amorphous PtAl, melt-quenched | GGA-PBEsol (remark: a learned potential made the glass) | typical distance from Al to the nearest Al: 2.78 Å | typical distance from Al to the nearest Pt: 2.49 Å | typical distance from Pt to the nearest Pt: 2.78 Å
Ta [Im3̄m, cubic], Al randomly substituted for Ta, concentration of 3.0 per 100 host sites | GGA-PBEsol | typical distance from Al to the nearest Al: 4.72 Å | typical distance from Al to the nearest Ta: 2.84 Å | typical distance from Ta to the nearest Ta: 2.82 Å
RhAl [Pm3̄m, cubic], Rh randomly substituted for Al, defect-to-lattice-site ratio 6.1:100, corresponding to 12% of the aluminum positions | GGA-PBEsol | typical distance from Al to the nearest Al: 2.95 Å | typical distance from Al to the nearest Rh: 2.53 Å | typical distance from Rh to the nearest Rh: 2.68 Å
amorphous TiAl, melt-quenched | GGA-PBEsol (remark: a learned potential made the glass) | typical distance from Al to the nearest Al: 2.63 Å | typical distance from Al to the nearest Ti: 2.66 Å | typical distance from Ti to the nearest Ti: 2.71 Å